Within r²SCAN, CSbTi2 [P63/mmc, #194] is found to have a V/N of 14.9 Å³ per atom.
Cd2O6SbY [R3, #146] (+0.75% [0001]/[11-20] shear strain) was studied in HSE, where its average distance from each atom to its closest neighbor equals 2.056 angstrom, its shortest center-to-vertex distance in the Y coordination polyhedron equals 2.205 angstrom and its longest Y–X distance (X = first-shell neighbor) equals 2.315 angstrom.
Within WC, Al3CoTa2 [R-3m, #166] is found to have a DOS within ~0.2 eV of EF of 0.792 states/eV per atom, a Voigt–Reuss–Hill shear modulus of 119.1 GPa, an E_VRH of 294.5 GPa, an elastic constant C11 of 335.4 GPa, an elastic constant C12 of 97.87 GPa and an elastic constant C13 of 113.5 GPa.
Within r²SCAN, As2H2K3RbZn2 [Pm, #6] is found to have a length of lattice vector a of 6.983 angstrom, a b lattice parameter of 4.174 angstrom, a lattice parameter c of 9.627 angstrom, a density ρ of 3.052 g/cm³, an average distance from each atom to its closest neighbor of 2.341 angstrom and a lattice angle β of the conventional cell of 109.8 °.
Within HISS, Cu2Se2SiTe2Zn [Fmm2, #42] (uniaxial [001] strain of -2%) is found to have a theoretical Eg of 1.34 eV.
Ag2Ta [Cmcm, #63] was studied in SOGGA, where its polycrystalline transverse sound velocity equals 1.986 km/s and its ΘD (elastic) equals 260.8 K.
KNb3O10Sr2 [P4/mmm, #123] was studied in AM05, where its theoretical Eg equals 1.53 eV.
C2MoN2Nb3 [P3m1, #156] was studied in GGA-PBEsol, where its bulk elastic modulus equals 328 GPa.